DFT results

At the harmonic transition-state theory on optB88-vdW//rev-vdW-DF2 level, the reaction Mo(HCl)(NH2)Cl3* → Mo(NH2)Cl3* + HCl* on Mo/N-terminated β-Mo2N(001) (remark: the same calculation in rev-vdW-DF2 missed its lab check on barriers) shows a log10 of the forward rate constant in s⁻¹ (200 °C) of 10.7, a log10 of the forward rate constant in s⁻¹ (300 °C) of 11.1, a log10 of the forward rate constant in s⁻¹ (400 °C) of 11.3 and a log10 of the backward rate constant in s⁻¹ (300 °C, per site at unit coverages) of 9.9.
At the r²SCAN level, brittle cleavage along a (0001) sheet of Al solutes occupying Ru lattice sites in ruthenium metal (Ru) in No. 194 (3.95 Al atoms/nm² (1 per 4 primitive surface cells), charge-neutral supercell, cleaved between atomic layers 2.13 Å apart) shows a traction (at a rigid opening of 0.25 Å) of 30.2 GPa, a traction (at a rigid opening of 0.45 Å) of 35.9 GPa, a traction (at a rigid opening of 0.53 Å) of 36.2 GPa, a traction (at a rigid opening of 0.65 Å) of 35.5 GPa, a traction (at a rigid opening of 0.9 Å) of 31.0 GPa and a traction (at a rigid opening of 1.4 Å) of 19.1 GPa.
According to HSE06 on r²SCAN geometries, a Zn atom (bonded to 3 O; 3.95 Å from the defect) at an O vacancy (charge 0; the missing O was bonded to 1 Ga and 2 Zn; nearest metals Ga at 1.5 Å, Zn at 1.7 Å, Zn at 1.9 Å, Ga at 2.7 Å and Ga at 2.7 Å) in amorphous phase of InGaZnO4 (270 K/ps quench) (remark: such values missed their lab check; a learned potential made the glass; includes a lasting rearrangement of the glass) has a quadrupole coupling C_Q of ⁶⁷Zn of -55.1 MHz.
At the r²SCAN+rVV10 level, tetragonal (P42/nmc) HfO2 co-doped with La on 6.25% and Sc on 6.25% of the cation sites, with compensating vacancies on 3.12% of the O sites (fully relaxed, single Hf28La2Sc2O62 SQS) (remark: not checked against measurements; the tetragonal cell is distorted, and is tetragonal only on average) shows a mean optical permittivity of 4.71.